Simulation summary

Crystal	Symmetry	Case	Method	Work function [eV]
ZrVGe	I4/mmm	(001) surface	GGA-PBEsol	3.07
hexagonal Zr5Si3B	P6_3/mcm, no. 193	(10-10) surface	r²SCAN	4.44